| crystal | space group | case | theory | remark | e²qQ/h for ⁶⁹Ga [MHz] | net unpaired spin inside the atomic Voronoi polyhedron [electrons] |
|---|---|---|---|---|---|---|
| alpha-GaN | - | V_Ga-Sc_Ga, charge -1, spin 1, about Cs symmetry, nucleus: Ga with 4 N at 1.92 to 1.94 Å, 1.93 Å from the atom with the most spin, mean of 2 alike | DD-PBE0 on HSE06 geometries | - | 9.43 | -0.002 |
| m-ZrO2 | - | Ta_Zr-Ga_Zr, charge -1, spin 1/2, about C1 symmetry, nucleus: Ga with 6 O at 1.92 to 2.23 Å, part of the defect, 3.71 Å from the atom with the most spin | r2SCAN on HSE06 geometries | - | 10.3 | 0.002 |
| beta-Ga2O3 | - | Be_Ga-Be_Ga, charge -1, spin 1/2, on the Ga site with 4 O at a mean 1.84 Å and the Ga site with 4 O at a mean 1.84 Å, about Cs symmetry, nucleus: Ga with 4 O at 1.83 to 1.87 Å, 3.45 Å from the atom with the most spin, mean of 2 alike | DD-PBE0 on HSE06 geometries | - | 18.5 | -0.001 |
| MgO | Fm-3m | Ga_Mg defect, charge 0, spin 1/2, about Oh symmetry, nucleus: Ga with 6 O at 2.16 to 2.19 Å, part of the defect and with the most spin | DD-PBE0 on HSE06 geometries | this charge is never the stable one | 0.00 | 0.398 |